First-principles data

- Cd-substituted m-phase Hf₀.₅Zr₀.₅O₂ (P21/c) with a Cd cation fraction of 3.12% and a compensating O-vacancy fraction of 1.56%, fully relaxed, single Zr₁₆Hf₁₅CdO₆₃ SQS: DFT-LDA (remark: not checked against measurements) one third of the trace of the optical dielectric tensor 5.11
- layered hexagonal AlN doped with 41.7 cat% Sc, held flat, in-plane lattice fixed to that of wurtzite (0001) at +1% biaxial strain, one Al₂₈Sc₂₀N₄₈ special quasirandom structure: r2SCAN meta-GGA (remark: not checked against measurements) lattice parameter a 3.340 Å, cell parameter c 4.464 Å
- free pair of neutral manganese and iodine atoms, b = 0 trajectory on the lowest electronic state found, as a function of relative translational energy: scalar-relativistic CCSD(T) (remark: not checked against measurements; less sure, as one determinant describes the pair poorly) minimum interatomic separation R_min in a collision at 1 eV 1.995 Å, minimum interatomic separation R_min in a collision at 3 eV 1.883 Å, minimum interatomic separation R_min in a collision at 10 eV 1.666 Å
- gaseous Ga(NCO)⁺, doublet, cation of: (isocyanato)gallium: ωB97X-D3(BJ) Hirshfeld partial charge on gallium 0.99 e, Hirshfeld charge on the isocyanato ligand 0.01 e, Hirshfeld ρs(Ga) 0.73, Hirshfeld spin population on the isocyanato ligand 0.27
- gaseous SnMe3(OSiMe3)⁻, doublet, anion of: trimethyl(trimethylsiloxo)tin: ωB97X-D3(BJ) (remark: the ion is at best metastable) ZPVE 5.992 eV
- gaseous ZnMe(iBu), name: isobutyl(methyl)zinc: binary-encounter-Bethe (BEB) theory on Hartree-Fock orbitals with an ωB97M-V threshold (remark: not checked against measurements) Maxwellian electron-impact ionization rate coefficient at Te = 2 eV 3.9e-16 m³/s, Maxwellian electron-impact ionization rate coefficient at Te = 3 eV 3.1e-15 m³/s, Maxwellian electron-impact ionization rate coefficient at Te = 5 eV 2.1e-14 m³/s, Maxwellian electron-impact ionization rate coefficient at Te = 10 eV 1.1e-13 m³/s
- otherwise hydrogen-covered 4H-SiC(0001), reaction CH3* → CH3(g) (desorption of a radical) at a surface Si atom, H* on an Si next to the site, 0.98 nm² cell: rev-vdW-DF2//r2SCAN+rVV10 (remark: not checked against measurements) ΔE_des 3.86 eV
- HI on Cl/Mo(110) at an Cl precoverage of 8.9 atoms/nm², slab area 1.12 × 10⁻¹⁴ cm² per cell: optB88-vdW//rev-vdW-DF2 (remark: the same calculation in rev-vdW-DF2 missed its lab check on clean surfaces) adsorbate binding energy (negative = attractive) -0.26 eV
- the gas-phase dissociation CHFI⁺ → CHI + F⁺: ωB97M-V//ωB97X-D3(BJ) (remark: not checked against measurements; a ground state's spin is unsure) reaction energy for dissociation at 0 K 14.21 eV
- monoclinic ZrO2 (P21/c), Re on Zr's site, net spin 0 μB at charge +3 and 1 μB at charge +2: r2SCAN meta-GGA (remark: such values missed their lab check) Franck–Condon energy EFC in final charge state +3, from the ground-state geometry of initial charge state +2 0.74 eV, HR factor, q = +3, starting at the q = +2 geometry 14, effective phonon energy at charge +3, +3/+2 configuration coordinate 43 meV, Franck–Condon energy EFC in final charge state +2, from the ground-state geometry of initial charge state +3 0.81 eV, HR factor, q = +2, starting at the q = +3 geometry 16, effective phonon energy at charge +2, +3/+2 configuration coordinate 43 meV
- amorphous Ga2O3, Ga atom (neighbours O at 1.87, 1.93 and 1.96 Å; nearest metal Ga at 3.16 Å; 1.71 Å from the defect) with the most spin in its sphere at an O vacancy (charge +1; the missing O was bonded to 3 Ga; nearest metals Ga at 1.7 Å, Ga at 2.5 Å, Ga at 2.6 Å, Ga at 3.6 Å and Ga at 3.6 Å): HSE06 on r2SCAN geometries (remark: a learned potential made the glass; this form is never the stable one in HSE06) s-orbital spin population in the atom's PAW sphere 0.229 electrons, α minus β p-electron population in the atom's PAW sphere 0.126 electrons, d component of the site-projected spin magnetisation (PAW sphere) 0.004 electrons
- aqueous cleavage of the Si-O bond of Si(CH(CH3)2)(OH)2-OSiH3 (a cluster model of a low-k film or a silane's monolayer) by water, associative pathway in pure water, 3 extra explicit H2O: r2SCAN-D4/SMD//B3LYP-D4 (remark: this method missed its lab check) ΔG‡ at 25 °C (maximum rise in G from the reactants or any prior minimum) 97.5 kJ/mol, log10 of the pseudo-first-order Eyring rate constant per bond in s⁻¹ at 25 °C in pure water -4.3